Relaxed structures from a DFT study of interstitial H near the interface of orthorhombic HfO2(100) on amorphous Al2O3

They can include metastable forms and reference structures, such as a clean host or a free molecule. Learned potentials proposed many of the starting structures, and made any amorphous part.

A periodic cell (Al54HHf50O181, charge +1), relaxed in r2SCAN:
286
Lattice="11.2608 0 0 0.0512 11.2991 0 0 0 24.4026" pbc="T T T"
O 7.086 3.955 0.047
O 6.18 1.584 0.096
O 3.61 8.157 0.105
O 7.453 8.71 0.133
O 4.498 10.732 0.091
O 1.392 3.413 0.169
O 4.667 4.47 0.232
O 8.582 6.116 0.156
O 10.047 10.065 0.362
O 8.943 2.183 0.489
O 11.085 6.469 0.53
O 1.822 10.963 0.532
Hf 6.41 11.047 0.932
Hf 4.128 6.373 1.048
Hf 1.903 1.668 1.127
Hf 8.826 4.253 1.134
Hf 11.058 8.346 1.209
Hf 1.066 5.074 1.413
Hf 9.841 0.631 1.54
Hf 5.521 3.028 1.455
Hf 7.513 7.203 1.498
Hf 3.25 9.698 1.456
O 3.767 1.799 1.821
O 8.154 10.899 1.968
O 10.597 4.024 2.07
O 1.544 8.545 2.061
O 5.901 6.146 2.222
O 9.428 7.905 2.401
O 0.434 1.146 2.487
O 2.807 5.623 2.517
O 5.096 10.172 2.457
O 7.301 3.403 2.551
O 6.053 1.2 2.68
O 3.864 7.959 2.712
O 1.632 3.382 2.765
O 8.34 5.65 2.776
O 10.568 10.218 2.818
O 0.403 6.345 3.132
O 7.096 8.504 3.126
O 2.662 10.871 3.139
O 9.376 1.748 3.225
O 4.883 3.914 3.235
Hf 4.341 0.637 3.7
Hf 8.793 9.627 3.677
Hf 11.111 2.887 3.758
Hf 6.579 5.108 3.841
Hf 2.122 7.396 3.764
Hf 7.529 1.834 4.059
Hf 3.065 4.069 4.098
Hf 9.849 6.343 4.056
Hf 5.316 8.619 4.074
Hf 0.815 10.856 4.08
O 3.159 1.998 4.619
O 0.948 8.81 4.638
O 7.688 11.056 4.616
O 9.955 4.306 4.659
O 5.427 6.569 4.695
O 0.148 1.289 5.115
O 2.405 5.813 5.119
O 9.18 8.081 5.07
O 4.673 10.362 5.103
O 6.907 3.534 5.182
O 5.773 1.299 5.339
O 1.297 3.538 5.379
O 8.056 5.813 5.359
O 3.54 8.09 5.352
O 10.318 10.334 5.38
O 8.786 2.021 5.831
O 11.06 6.542 5.82
O 6.574 8.816 5.819
O 2.063 11.041 5.841
O 4.305 4.273 5.853
Hf 1.943 1.784 6.373
Hf 8.708 4.074 6.383
Hf 4.208 6.339 6.379
Hf 10.965 8.598 6.352
Hf 6.486 10.861 6.354
Hf 9.944 0.615 6.686
Hf 5.473 2.861 6.724
Hf 0.958 5.122 6.702
Hf 7.729 7.39 6.694
Hf 3.247 9.654 6.713
O 3.766 1.689 7.277
O 10.528 3.953 7.287
O 6.048 6.224 7.252
O 1.524 8.519 7.276
O 8.293 10.751 7.272
O 0.467 1.108 7.721
O 2.732 5.633 7.7
O 9.504 7.92 7.741
O 7.252 3.398 7.768
O 5.044 10.16 7.766
O 6.136 1.133 7.996
O 1.608 3.364 8.018
O 8.418 5.643 7.965
O 3.89 7.909 7.967
O 10.638 10.145 7.965
O 9.379 1.735 8.475
O 4.899 3.953 8.489
O 0.383 6.238 8.457
O 7.162 8.469 8.473
O 2.692 10.739 8.497
Hf 4.378 0.57 9.002
Hf 11.063 2.849 9.007
Hf 6.601 5.136 8.99
Hf 2.108 7.35 8.967
Hf 8.862 9.656 8.998
Hf 3.083 4.002 9.325
Hf 9.839 6.352 9.332
Hf 0.82 10.778 9.264
Hf 7.574 1.866 9.377
Hf 5.356 8.558 9.357
O 5.352 6.508 9.819
O 3.186 1.95 9.897
O 0.928 8.755 9.907
O 7.708 11.1 9.897
O 9.998 4.314 9.972
O 2.424 5.718 10.222
O 0.174 1.198 10.291
O 6.944 3.576 10.373
O 9.235 8.087 10.394
O 8.02 5.847 10.524
O 4.715 10.312 10.457
O 3.494 8.032 10.613
O 10.265 10.38 10.568
O 5.738 1.33 10.666
O 1.298 3.471 10.691
O 6.659 8.847 11.057
O 8.815 1.999 11.158
O 4.314 4.22 11.21
O 11.047 6.573 11.189
O 2.055 10.887 11.165
Hf 1.881 1.584 11.468
Hf 8.604 4.14 11.633
Hf 4.098 6.258 11.573
Hf 10.985 8.702 11.607
Hf 6.599 10.842 11.577
Hf 0.818 5.039 11.893
Hf 7.821 7.371 11.936
Hf 3.277 9.512 12.017
Hf 10.005 0.616 12.121
Hf 5.36 2.76 12.153
O 5.899 6.656 12.364
O 10.416 4.065 12.634
O 8.408 10.624 12.639
O 3.439 1.904 12.7
O 2.396 5.922 12.707
O 1.484 8.482 12.749
O 0.435 1.609 12.904
O 7.112 3.385 12.966
O 8.332 5.685 13.09
O 9.598 8.052 13.094
O 5.079 10.07 13.107
O 11.056 10.292 13.061
O 6.126 0.922 13.184
H 4.917 11.039 13.21
O 3.873 7.753 13.362
O 1.395 3.855 13.843
O 7.269 8.265 13.772
O 9.426 1.899 13.888
Al 10.958 2.931 13.927
O 2.834 10.37 13.884
Al 2.136 7.137 14.018
Al 5.623 7.547 13.951
Al 8.625 9.463 14.032
Al 2.891 2.829 14.123
O 4.424 3.711 14.104
Al 1.159 9.873 14.175
Al 7.928 2.673 14.339
O 0.328 6.329 14.414
Al 7.71 5.63 14.738
Al 10.14 7.306 14.691
Al 6.386 0.342 14.843
O 5.941 5.952 14.829
Al 4.112 9.85 15.06
Al 4.46 5.049 15.205
O 7.756 10.509 15.226
O 2.785 5.783 15.306
O 1.619 8.381 15.265
O 10.016 9.003 15.345
O 8.145 4.064 15.414
Al 1 4.928 15.366
O 6.961 1.823 15.489
O 2.293 2.087 15.499
O 5.213 8.443 15.456
O 10.819 3.808 15.573
O 0.75 10.936 15.605
O 8.882 6.576 15.701
O 5.019 11.252 15.75
Al 1.611 0.912 16.496
O 3.185 9.917 16.567
Al 10.951 9.922 16.561
Al 9.403 3.909 16.678
Al 8.157 10.249 16.931
O 4.409 4.806 16.955
Al 6.069 8.096 16.994
Al 2.185 8.59 16.952
Al 7.31 1.985 17.181
O 1.173 5.23 17.19
O 9.053 2.276 17.315
O 7.808 8.575 17.283
O 6.608 6.413 17.416
O 9.75 10.825 17.421
Al 2.922 5.637 17.483
Al 4.316 10.995 17.48
Al 8.526 6.847 17.636
O 7.222 0.282 17.704
O 0.428 1.365 17.748
O 3.122 7.357 17.738
O 2.788 0.709 17.824
O 0.707 9.15 17.788
O 6.419 3.194 17.921
Al 5.902 4.826 17.916
O 5.326 9.405 17.885
O 8.994 5.051 17.962
O 10.283 7.155 18.219
Al 10.037 1.123 18.3
Al 0.212 5.857 18.558
O 5.024 0.274 19.018
Al 1.629 1.128 19.146
O 3.107 5.357 19.295
Al 11.291 8.331 19.281
Al 6.874 0.124 19.43
O 1.22 7.01 19.442
Al 4.992 9.242 19.583
O 1.676 2.881 19.711
O 5.811 4.937 19.674
O 7.955 6.792 19.698
Al 3.059 7.247 19.747
O 10.178 2.165 19.791
O 10.823 4.776 19.782
O 4.984 7.496 19.84
O 3.208 9.205 19.81
O 8.805 0.227 19.883
O 0.519 11.165 19.937
Al 9.013 5.147 19.951
O 9.77 8.892 20.118
Al 3.058 3.893 20.23
O 4.438 2.831 20.304
O 8.078 3.722 20.302
Al 6.278 6.457 20.327
O 6.444 9.989 20.329
Al 4.408 1.088 20.44
O 6.805 1.624 20.352
Al 0.105 3.246 20.415
O 2.726 0.585 20.499
Al 6.247 3.374 20.457
Al 8.583 2.015 20.618
Al 10.222 10.566 20.641
Al 2.042 10.233 20.725
O 0.808 8.934 20.953
Al 8.863 7.688 21.133
O 9.271 5.99 21.569
O 3.021 7.176 21.775
O 4.985 0.31 21.946
O 2.536 4.302 21.924
O 7.709 8.699 22.042
O 0.238 2.784 22.116
O 6.382 6.249 22.063
Al 6.314 10.277 22.082
O 6.195 3.504 22.269
O 8.716 2.069 22.385
O 0.467 6.338 22.427
Al 0.281 8.094 22.392
O 2.759 10.094 22.403
O 10.251 10.575 22.387
O 5.268 8.886 22.521
Al 2.13 5.902 22.628
Al 3.57 8.547 22.785
Al 1.811 2.997 22.909
O 9.832 7.989 22.891
Al 3.642 0.157 23.106
Al 6.546 7.771 23.101
Al 10.018 6.004 23.288
O 2.744 1.62 23.404
Al 7.262 2.478 23.376
Al 10.159 2.483 23.402
Al 6.019 4.966 23.384
Al 8.815 9.578 23.39
O 7.416 10.87 23.365
O 10.002 4.231 23.774
O 0.825 8.923 23.813
Al 0.273 10.669 23.788
O 11.126 1.123 24.217
O 5.886 6.672 24.318
O 2.417 5.838 24.356

A periodic cell (Al54HHf50O181, charge +1), relaxed in r2SCAN:
286
Lattice="11.2608 0 0 0.0512 11.2991 0 0 0 24.4026" pbc="T T T"
O 6.179 1.581 0.104
O 7.082 3.954 0.06
O 3.61 8.156 0.106
O 7.455 8.704 0.13
O 4.495 10.731 0.092
O 1.391 3.411 0.167
O 4.664 4.466 0.236
O 8.583 6.113 0.155
O 10.046 10.064 0.365
O 8.929 2.179 0.483
O 11.084 6.464 0.531
O 1.818 10.962 0.536
Hf 6.406 11.044 0.934
Hf 4.126 6.37 1.049
Hf 1.899 1.667 1.129
Hf 8.826 4.251 1.136
Hf 11.054 8.342 1.206
Hf 1.066 5.068 1.414
Hf 9.835 0.629 1.543
Hf 5.518 3.025 1.46
Hf 7.511 7.199 1.496
Hf 3.244 9.696 1.455
O 3.763 1.794 1.825
O 8.149 10.896 1.971
O 10.596 4.016 2.071
O 1.537 8.543 2.063
O 5.9 6.143 2.224
O 9.425 7.902 2.401
O 0.429 1.143 2.49
O 2.804 5.619 2.518
O 5.09 10.168 2.458
O 7.299 3.399 2.561
O 6.048 1.196 2.691
O 3.857 7.956 2.712
O 1.629 3.376 2.767
O 8.34 5.646 2.775
O 10.558 10.22 2.826
O 0.399 6.337 3.134
O 7.091 8.501 3.122
O 2.656 10.867 3.143
O 9.369 1.746 3.228
O 4.88 3.91 3.239
Hf 4.335 0.632 3.703
Hf 8.785 9.623 3.678
Hf 11.107 2.882 3.762
Hf 6.578 5.102 3.841
Hf 2.114 7.393 3.765
Hf 7.524 1.829 4.069
Hf 3.061 4.064 4.101
Hf 9.846 6.338 4.058
Hf 5.31 8.614 4.071
Hf 0.809 10.852 4.084
O 3.156 1.994 4.624
O 0.94 8.806 4.641
O 7.687 11.052 4.623
O 9.953 4.301 4.666
O 5.422 6.563 4.695
O 0.142 1.284 5.12
O 2.4 5.809 5.12
O 9.175 8.076 5.07
O 4.667 10.356 5.102
O 6.9 3.53 5.193
O 5.771 1.29 5.356
O 1.291 3.533 5.38
O 8.052 5.805 5.355
O 3.534 8.085 5.351
O 10.314 10.33 5.397
O 8.781 2.016 5.841
O 11.056 6.541 5.822
O 6.571 8.813 5.812
O 2.06 11.039 5.843
O 4.299 4.264 5.858
Hf 1.937 1.779 6.376
Hf 8.699 4.067 6.39
Hf 4.203 6.331 6.375
Hf 10.957 8.596 6.363
Hf 6.482 10.851 6.359
Hf 9.934 0.607 6.702
Hf 5.469 2.854 6.738
Hf 0.948 5.117 6.7
Hf 7.731 7.387 6.686
Hf 3.244 9.652 6.708
O 3.759 1.68 7.286
O 10.521 3.947 7.297
O 6.043 6.218 7.25
O 1.517 8.53 7.279
O 8.278 10.754 7.292
O 0.459 1.103 7.727
O 2.724 5.628 7.7
O 9.498 7.916 7.74
O 7.249 3.389 7.79
O 5.037 10.154 7.766
O 6.118 1.133 8.031
O 1.601 3.356 8.015
O 8.413 5.639 7.96
O 3.883 7.904 7.96
O 10.618 10.146 7.996
O 7.156 8.462 8.448
O 9.367 1.722 8.494
O 4.889 3.956 8.488
O 0.381 6.243 8.451
O 2.689 10.743 8.498
Hf 4.364 0.561 9.013
Hf 11.058 2.835 9.014
Hf 6.59 5.135 8.984
Hf 2.103 7.359 8.967
Hf 8.832 9.657 9.03
Hf 3.065 4.023 9.309
Hf 9.838 6.355 9.322
Hf 5.357 8.534 9.341
Hf 0.823 10.768 9.276
Hf 7.566 1.832 9.416
O 5.336 6.502 9.807
O 3.22 1.973 9.912
O 0.923 8.758 9.903
O 7.685 11.092 9.939
O 10.006 4.316 9.979
O 2.406 5.732 10.22
O 0.188 1.185 10.3
O 6.887 3.565 10.407
O 9.252 8.077 10.39
O 8.016 5.831 10.514
O 4.73 10.286 10.458
O 3.491 8.045 10.616
O 10.249 10.38 10.609
O 1.301 3.463 10.677
O 5.744 1.298 10.753
O 6.744 8.836 10.985
O 8.844 2.02 11.152
O 4.296 4.277 11.183
O 11.045 6.577 11.183
O 2.107 10.89 11.173
Hf 1.901 1.57 11.471
Hf 8.613 4.13 11.626
Hf 4.065 6.299 11.592
Hf 11.009 8.704 11.617
Hf 6.516 10.741 11.634
Hf 0.803 5.032 11.869
Hf 7.847 7.356 11.937
Hf 10.01 0.627 12.137
Hf 5.365 2.868 12.068
Hf 3.376 9.512 12.075
O 5.88 6.777 12.321
O 10.41 4.074 12.642
O 3.465 1.947 12.698
O 2.351 5.922 12.697
O 8.331 10.714 12.714
O 1.492 8.522 12.759
O 0.448 1.62 12.899
O 7.134 3.275 12.95
O 8.283 5.652 13.077
O 9.64 8.055 13.097
O 5.199 9.775 13.117
O 11.035 10.31 13.088
O 5.823 0.888 13.301
H 4.858 0.733 13.355
O 3.807 7.697 13.394
O 7.36 8.236 13.786
O 9.456 1.915 13.905
Al 10.979 2.944 13.93
O 1.393 3.864 13.853
Al 5.616 7.749 13.869
O 2.876 10.426 13.875
Al 2.105 7.143 14.021
Al 8.665 9.476 14.041
Al 2.918 2.893 14.118
O 4.432 3.808 14.051
Al 1.191 9.903 14.161
Al 7.981 2.719 14.365
O 0.327 6.342 14.431
Al 7.68 5.71 14.742
Al 10.162 7.335 14.718
O 5.931 6.059 14.78
Al 6.42 0.283 14.917
Al 4.174 9.892 15.017
Al 4.473 5.146 15.167
O 2.764 5.801 15.311
O 1.595 8.409 15.26
O 7.78 10.471 15.267
O 8.116 4.119 15.418
Al 0.999 4.942 15.376
O 10.026 9.027 15.366
O 7.03 1.786 15.453
O 2.367 2.105 15.493
O 5.252 8.491 15.462
O 10.812 3.829 15.57
O 0.778 10.97 15.596
O 8.902 6.591 15.709
O 5.035 11.281 15.791
Al 1.651 0.939 16.482
O 3.214 9.916 16.526
Al 10.994 9.944 16.557
Al 9.394 3.95 16.67
O 4.428 4.846 16.918
Al 2.207 8.602 16.932
Al 6.088 8.102 16.985
Al 8.205 10.237 16.969
Al 7.329 1.979 17.164
O 1.177 5.225 17.199
O 9.068 2.3 17.289
O 7.828 8.576 17.322
O 6.629 6.415 17.401
O 9.793 10.845 17.433
Al 2.93 5.642 17.466
Al 4.32 10.973 17.49
O 7.254 0.282 17.705
O 0.462 1.404 17.729
Al 8.537 6.854 17.653
O 3.12 7.363 17.736
O 2.795 0.688 17.826
O 0.734 9.159 17.788
O 6.42 3.194 17.859
Al 5.914 4.827 17.89
O 5.333 9.395 17.896
O 8.996 5.061 17.976
O 10.3 7.157 18.224
Al 10.073 1.163 18.263
Al 0.225 5.856 18.569
O 5.039 0.286 19.008
Al 1.643 1.126 19.142
O 3.118 5.352 19.282
Al 0.047 8.335 19.279
Al 6.878 0.124 19.431
O 1.229 7.008 19.455
Al 5.002 9.223 19.591
O 1.682 2.877 19.715
O 5.833 4.925 19.653
O 7.96 6.792 19.7
Al 3.064 7.243 19.741
O 10.177 2.156 19.777
O 10.829 4.77 19.787
O 4.988 7.48 19.842
O 3.22 9.202 19.814
O 8.785 0.216 19.919
O 0.526 11.171 19.929
Al 9.018 5.143 19.956
O 9.782 8.892 20.117
Al 3.06 3.895 20.228
O 6.797 1.632 20.345
O 4.443 2.837 20.313
O 8.085 3.715 20.304
Al 6.285 6.444 20.323
O 6.441 9.989 20.332
Al 4.425 1.091 20.436
Al 0.107 3.236 20.411
O 2.741 0.584 20.495
Al 6.252 3.377 20.474
Al 8.581 2.002 20.617
Al 10.225 10.572 20.638
Al 2.053 10.235 20.723
O 0.817 8.94 20.953
Al 8.869 7.691 21.13
O 9.274 5.991 21.57
O 3.026 7.174 21.778
O 4.993 0.313 21.947
O 2.534 4.303 21.923
O 7.712 8.697 22.04
O 0.238 2.776 22.113
O 6.382 6.24 22.061
Al 6.317 10.276 22.084
O 6.205 3.5 22.282
O 8.719 2.065 22.383
O 0.468 6.342 22.428
Al 0.283 8.099 22.39
O 2.764 10.095 22.404
O 10.261 10.573 22.387
O 5.271 8.884 22.521
Al 2.131 5.903 22.629
Al 3.573 8.547 22.785
Al 1.812 2.996 22.907
O 9.835 7.99 22.894
Al 3.646 0.159 23.102
Al 6.548 7.765 23.097
Al 10.021 6.003 23.287
O 2.742 1.618 23.405
Al 7.277 2.472 23.394
Al 10.16 2.48 23.399
Al 6.019 4.962 23.391
Al 8.816 9.576 23.39
O 7.418 10.867 23.369
O 10.002 4.227 23.775
O 0.827 8.922 23.815
Al 0.273 10.669 23.79
O 11.122 1.124 24.223
O 5.885 6.668 24.317
O 2.415 5.835 24.357

A periodic cell (Al54HHf50O181, charge +1), relaxed in r2SCAN:
286
Lattice="11.2608 0 0 0.0512 11.2991 0 0 0 24.4026" pbc="T T T"
O 7.088 3.958 0.04
O 6.185 1.585 0.09
O 1.383 3.42 0.143
O 8.585 6.121 0.149
O 3.612 8.161 0.108
O 7.451 8.718 0.143
O 4.499 10.739 0.095
O 4.668 4.472 0.23
O 10.056 10.069 0.364
O 8.941 2.185 0.474
O 11.087 6.469 0.522
O 1.826 10.97 0.534
Hf 6.416 11.046 0.926
Hf 4.129 6.374 1.046
Hf 1.9 1.68 1.116
Hf 8.829 4.256 1.123
Hf 11.06 8.344 1.204
Hf 5.522 3.027 1.448
Hf 1.068 5.074 1.402
Hf 9.844 0.635 1.537
Hf 7.515 7.205 1.499
Hf 3.251 9.702 1.457
O 3.765 1.8 1.814
O 8.157 10.905 1.969
O 10.599 4.022 2.061
O 1.542 8.55 2.062
O 5.9 6.153 2.226
O 9.43 7.907 2.398
O 0.437 1.148 2.482
O 7.302 3.403 2.545
O 2.806 5.625 2.511
O 5.098 10.171 2.458
O 6.053 1.2 2.676
O 3.861 7.96 2.713
O 1.635 3.382 2.75
O 8.343 5.649 2.771
O 10.565 10.225 2.821
O 0.402 6.343 3.125
O 7.097 8.504 3.126
O 2.663 10.868 3.143
O 9.377 1.752 3.219
O 4.884 3.915 3.23
Hf 4.342 0.636 3.695
Hf 8.793 9.628 3.676
Hf 11.113 2.887 3.752
Hf 6.581 5.106 3.836
Hf 2.117 7.397 3.763
Hf 7.53 1.831 4.054
Hf 3.065 4.068 4.092
Hf 9.85 6.342 4.055
Hf 5.315 8.617 4.071
Hf 0.816 10.855 4.078
O 3.157 1.998 4.612
O 0.941 8.809 4.639
O 7.689 11.056 4.619
O 9.956 4.304 4.657
O 5.431 6.567 4.698
O 0.147 1.287 5.11
O 2.405 5.811 5.115
O 9.177 8.078 5.067
O 4.671 10.36 5.102
O 6.906 3.53 5.177
O 5.77 1.296 5.333
O 1.292 3.538 5.368
O 8.055 5.807 5.357
O 3.538 8.087 5.35
O 10.313 10.333 5.385
O 8.786 2.018 5.83
O 11.06 6.542 5.816
O 6.572 8.816 5.817
O 2.062 11.039 5.84
O 4.301 4.267 5.853
Hf 1.942 1.783 6.365
Hf 8.704 4.067 6.382
Hf 4.205 6.334 6.377
Hf 10.956 8.599 6.355
Hf 6.479 10.861 6.353
Hf 9.94 0.61 6.689
Hf 5.475 2.854 6.72
Hf 0.957 5.12 6.697
Hf 7.719 7.386 6.688
Hf 3.249 9.653 6.71
O 3.766 1.677 7.273
O 10.523 3.955 7.297
O 6.042 6.213 7.257
O 1.519 8.527 7.274
O 8.278 10.762 7.287
O 0.464 1.108 7.714
O 2.729 5.631 7.7
O 9.491 7.918 7.734
O 7.249 3.389 7.766
O 5.044 10.152 7.773
O 6.132 1.128 7.991
O 1.613 3.358 7.999
O 8.409 5.631 7.966
O 3.886 7.905 7.964
O 10.619 10.147 7.977
O 0.38 6.248 8.446
O 9.375 1.733 8.483
O 4.9 3.933 8.491
O 7.151 8.457 8.462
O 2.692 10.732 8.495
Hf 4.374 0.559 8.996
Hf 11.072 2.837 9.001
Hf 6.593 5.12 8.994
Hf 2.104 7.362 8.956
Hf 8.823 9.678 9.022
Hf 3.084 3.987 9.318
Hf 9.822 6.38 9.302
Hf 0.821 10.768 9.261
Hf 7.571 1.833 9.389
Hf 5.36 8.526 9.368
O 5.328 6.481 9.82
O 3.184 1.939 9.885
O 0.918 8.763 9.895
O 7.672 11.096 9.95
O 10.077 4.348 10.017
O 2.404 5.714 10.215
O 0.18 1.183 10.282
O 6.958 3.558 10.379
O 9.218 8.097 10.381
O 8.032 5.827 10.528
O 4.704 10.288 10.484
O 1.307 3.441 10.641
O 3.48 8.017 10.619
O 10.244 10.397 10.573
O 5.716 1.313 10.651
O 6.687 8.825 11.026
O 11.034 6.629 11.125
O 8.854 2.027 11.154
O 4.317 4.219 11.214
O 2.083 10.87 11.18
Hf 1.873 1.558 11.459
Hf 8.629 4.13 11.647
Hf 4.053 6.237 11.597
Hf 10.971 8.726 11.592
Hf 0.761 5.067 11.719
Hf 6.487 10.796 11.657
Hf 7.813 7.359 11.933
Hf 3.358 9.49 12.049
Hf 9.982 0.62 12.139
Hf 5.377 2.728 12.109
O 5.864 6.732 12.329
O 3.428 1.98 12.663
O 10.503 4.11 12.668
O 2.291 5.768 12.733
O 8.38 10.627 12.662
O 1.454 8.467 12.758
O 0.423 1.644 12.9
O 7.106 3.372 12.945
O 8.322 5.662 13.098
O 9.61 8.034 13.074
O 11.036 10.297 13.053
O 6.073 0.908 13.15
O 5.138 9.754 13.183
O 3.763 7.627 13.338
O 7.318 8.197 13.821
O 9.409 1.964 13.897
Al 5.56 7.726 13.865
O 2.807 10.426 13.87
Al 10.954 2.955 13.986
Al 2.087 7.072 14.023
Al 8.621 9.448 14.033
Al 1.135 9.796 14.132
Al 2.963 2.784 14.163
O 4.436 3.696 14.221
O 1.439 3.647 14.283
Al 7.892 2.713 14.357
H 2.706 0.607 14.506
O 0.31 6.339 14.482
Al 7.621 5.703 14.727
Al 10.089 7.266 14.682
Al 6.381 0.316 14.77
O 5.875 6.051 14.782
Al 4.176 9.908 14.963
O 2.588 1.365 15.149
Al 4.443 5.123 15.209
O 7.747 10.495 15.223
O 2.759 5.817 15.35
O 1.67 8.381 15.252
O 9.974 8.96 15.343
O 7.994 4.114 15.43
O 6.964 1.78 15.469
Al 0.941 4.951 15.458
O 5.114 8.448 15.47
O 10.691 3.91 15.606
O 0.686 10.847 15.557
O 8.849 6.555 15.725
O 5.066 11.245 15.761
Al 1.792 0.519 16.52
Al 10.9 9.871 16.546
O 3.072 10.126 16.516
Al 9.278 4.002 16.667
Al 2.21 8.648 16.919
Al 8.13 10.266 16.932
O 4.401 4.837 16.961
Al 6.023 8.098 16.971
Al 7.297 1.973 17.164
O 9.048 2.309 17.241
O 1.179 5.221 17.246
O 7.766 8.597 17.293
O 6.577 6.433 17.407
O 9.742 10.849 17.408
Al 2.925 5.692 17.475
Al 4.394 11.031 17.48
O 0.561 1.27 17.627
O 7.222 0.288 17.74
Al 8.487 6.874 17.661
O 3.117 7.419 17.733
O 2.939 0.858 17.839
O 0.71 9.164 17.771
O 5.252 9.405 17.849
O 6.411 3.191 17.899
Al 5.905 4.83 17.905
O 8.9 5.08 18.001
Al 10.139 1.196 18.117
O 10.277 7.158 18.223
Al 0.212 5.869 18.591
O 5.045 0.202 19.073
Al 1.694 1.167 19.125
O 3.12 5.398 19.293
Al 0.037 8.348 19.281
Al 6.92 0.101 19.482
O 1.218 7.026 19.457
Al 4.975 9.297 19.571
O 10.179 2.12 19.679
O 1.664 2.91 19.67
O 5.84 4.954 19.664
O 7.936 6.832 19.7
O 10.793 4.762 19.77
Al 3.059 7.283 19.756
O 4.97 7.537 19.833
O 3.19 9.237 19.802
O 0.55 11.198 19.921
O 8.743 0.186 20.027
Al 8.985 5.157 19.952
O 9.78 8.908 20.112
Al 3.054 3.919 20.211
O 6.776 1.638 20.34
O 4.437 2.855 20.286
O 8.097 3.701 20.3
Al 6.258 6.49 20.321
O 6.46 9.947 20.334
Al 0.077 3.22 20.373
O 2.753 0.618 20.5
Al 4.449 1.109 20.451
Al 6.257 3.389 20.455
Al 8.583 1.982 20.595
Al 10.241 10.588 20.642
Al 2.044 10.27 20.728
O 0.809 8.964 20.95
Al 8.86 7.71 21.124
O 9.26 6.008 21.559
O 3.017 7.194 21.775
O 2.52 4.308 21.906
O 5.008 0.311 21.953
O 0.225 2.763 22.076
O 6.365 6.26 22.057
O 7.715 8.704 22.059
Al 6.333 10.263 22.084
O 6.198 3.51 22.265
O 8.721 2.072 22.367
O 0.464 6.353 22.414
Al 0.285 8.113 22.387
O 2.766 10.112 22.402
O 10.29 10.578 22.391
O 5.271 8.891 22.537
Al 2.126 5.91 22.62
Al 3.57 8.561 22.79
Al 1.798 2.994 22.883
O 9.839 7.999 22.893
Al 3.656 0.169 23.105
Al 6.547 7.772 23.107
Al 10.019 6.012 23.277
O 2.744 1.628 23.391
Al 7.27 2.479 23.368
Al 10.157 2.483 23.389
Al 6.019 4.97 23.38
Al 8.826 9.584 23.394
O 7.43 10.874 23.368
O 10.004 4.234 23.757
O 0.839 8.924 23.815
Al 0.288 10.674 23.791
O 11.133 1.133 24.215
O 2.419 5.841 24.347
O 5.893 6.669 24.321
